Simulation summary

Task: estimate the PET-MAD-S 1.6 (machine-learned potential) result for ZnNa₂SiSe₄ (space group I-42m).
Answer: shear modulus (Hill average) 6.08 GPa, Young's modulus (Hill average) 17.28 GPa, elastic constant C11 46.40 GPa, elastic constant C12 37.48 GPa, elastic constant C13 24.17 GPa and elastic constant C33 65.52 GPa

Q: What does hybrid DFT (HSE06) give for Sn₂CuPd₂Ni₃ (space group Pm) (in the Ni₃Au₂CuSn₂ lattice)?
A: The density of states within about 0.2 eV of the Fermi level is 0.424 states/eV per atom.

Task: estimate the HSE06+D3(BJ) result for C10H10AuN2Te8 (space group P-1) (remark: doubtful: it includes the strain energy of another functional's geometry).
Answer: energy of formation 0.3 eV per atom

Q: What does PET-MAD-S 1.6 (machine-learned potential) give for Al₄NP₂As (space group P3m1)?
A: The volume is 18 Å³ per atom.